Calculated properties

bare amorphous InGaZnO4 substrate, surface Ga atom (bonded to 3 O, and to N of the adsorbate; 1.8 Å below the adsorbate-free surface's top heavy atom; one of 2 alike) beside the adsorbed product of the step Ta(NMe2)5 → Ta(NMe2)4* + NMe2*, surface coverage 0.86 nm⁻² | HSE06 ΔSCF on r2SCAN+rVV10 geometries (remark: its lab check passed, but had no case like this; one small patch, and a learned potential made the glass; its calibration, in a metal, may not carry over; the product may have lower forms) | BE(Ga 2p3/2) relative to E_vac of the surface prior to adsorption (single-line experimental calibration): 1122.95 eV